DFT results

Crystal & Symmetry & Functional & Lowest optical phonon at the zone centre (negative if imaginary) [cm⁻¹] \\
\hline
monoclinic Ag$_{2}$ZnSiS$_{2}$Se$_{2}$ & C2 & PBEsol & 43.53 \\
tetragonal KBe$_{4}$As$_{3}$ & P4/mmm & PBEsol & 72.87 \\
rhombohedral LiAl$_{2}$NbO$_{6}$ & R3 & MACE-MPA-0 (machine-learned potential) & 202.6 \\
rhombohedral Li$_{2}$SnI$_{6}$ & R$\bar{3}$ & vdW-DF3-opt2 & 50.55 \\